compound & theory & remark & result \\
\hline
O diffusion along the Σ13 symmetric tilt grain boundary of bcc Mo with boundary plane (510) and tilt axis [001] & DFT (PBEsol) & the same calculation in r2SCAN missed its lab check; the path in the bulk is nearly flat, and its top is unsure & activation energy in the easiest direction minus the bulk value 0.53 eV \\
grain boundary diffusion of Ti along the Σ5 (310)[001] symmetric tilt grain boundary in fcc Al & DFT (PBEsol) & the same calculation in r2SCAN missed its lab check; may depend on the cell's width & activation energy in the easiest direction minus the bulk value -0.91 eV; Qgb,min − Q_bulk + E_seg -0.97 eV \\